First-principles data

Formula, Theory, Remark, Thermochemical threshold energy at 0 K [eV]
"H⁻ formation from gaseous GeH3Br by electron-induced ion-pair dissociation, leaving GeH2Br⁺", CCSD(T)//ωB97X-D3(BJ), not checked against measurements, 10.66